DFT results

r2SCAN-L run on Au2Ni10SrB6 (P1), dopants close together (remark: doubtful: it includes the strain energy of another functional's geometry) finished: interaction energy of the pair (negative for attraction) = -0.072 eV
vdW-DF run on TiTa8 (I4/mmm), (100) surface, 9.8 Å film finished: density of states within about 0.2 eV of the Fermi level = 0.869 states/eV per atom